{"compound": "CH3C(CH3)C(CH3)CH3 on Ru/Si-terminated RuSi(110) (CsCl prototype)", "method": "rev-vdW-DF2", "shortest bond from adsorbate C to surface Ru [Å]": 2.44, "longest C-C bond length within the adsorbate [Å]": 1.52}
{"compound": "Si(001) with an overlayer of SiO2 (model 3)", "system": "Si atom (bonded to 1 O at 1.61 Å, 1 F at 1.62 Å and 2 Si at 2.30 to 2.31 Å; bonded to the added F; 2.6 Å into the Si from the interface) at a regular Si-Si bond with added 2 F (charge 0; 0.6 Å into the Si from the interface) in a stack", "method": "HSE06", "remark": "one small model of the interface; atoms move off their sites", "intrinsic-atomic-orbital (IAO) charge of Si (ground state) [e]": 1.10}
{"compound": "monolayer NbOBr2 in the NbOI2 structure", "system": "ε_xx = ε_yy = -2%, geometry optimized from a polar structure", "method": "HSE06 on r²SCAN+rVV10 geometries", "remark": "not checked against measurements; it has no polar well", "calculated band gap [eV]": 1.83}
{"compound": "HCOOH* + O* → HCOO* + OH* on Mo(110) predosed to 10.7 O per nm²", "system": "slab area 1.12 × 10⁻¹⁴ cm² per cell", "method": "harmonic transition-state theory on optB88-vdW//rev-vdW-DF2", "remark": "the same calculation in rev-vdW-DF2 missed its lab check on clean surfaces' barriers; the layer has a lower arrangement that the search missed", "log10 of the backward rate constant in s⁻¹ (300 °C, per site at unit coverages)": 6.7}
{"compound": "amorphous In-Ga oxide (In:Ga = 1:1)", "system": "O atom (neighbours Ga at 1.90 Å (which has 4 O), Ga at 2.01 Å (5 O), Ga at 2.08 Å (6 O), In at 2.25 Å (6 O); 3.87 Å from the defect) at interstitial H (charge -1; as H on metal; nearest metals In at 1.9 Å, In at 2.3 Å, In at 2.7 Å, In at 3.2 Å and Ga at 3.4 Å)", "method": "LAK on r²SCAN geometries", "remark": "such values missed their lab check; a learned potential made the glass; usually not the lowest form at this charge; the sign means little, as η is near 1", "quadrupole coupling C_Q of ¹⁷O [MHz]": 2.70, "field-gradient asymmetry η": 0.93}
{"compound": "adsorbate-free Ir(111)", "system": "Cl atom (bonded to Mo) of intact adsorbed MoCl5, adsorbate coverage of 0.98 per nm²", "method": "r²SCAN on r²SCAN+rVV10 geometries", "remark": "may be in another magnetic state; a charge-transfer final state, so the main line may lie higher", "Bader charge of Cl (with the core hole, counting its charge) [e]": 0.04, "adsorbate's gain of Bader electrons with the core hole (which overstates the charge transfer)": 0.90}
{"compound": "interstitial O in amorphous In-Ga-Zn-O with an In:Ga:Zn atomic ratio of 3:2:1", "system": "at a site where it rests at charge 0 as a peroxide ion, with O bonded to Ga at 1.91 Å, In at 2.16 Å, and O bonded to Zn at 1.98 Å, Ga at 2.01 Å", "method": "r2SCAN", "remark": "a learned potential made the glass; not checked against measurements, and a related check on crystals missed; the RPA puts such levels lower in energy; one site in one model", "transition level below conduction band (0/-2) [eV]": 0.76}
{"compound": "wurtzite GaN with 16.7% Gd on the cation sublattice", "system": "σ = 0, single SQS configuration, Ga40Gd8N48", "method": "HSE06", "remark": "not checked against measurements", "static permittivity perpendicular to c (at fixed strain)": 10.46, "static permittivity along c (at fixed strain)": 12.34}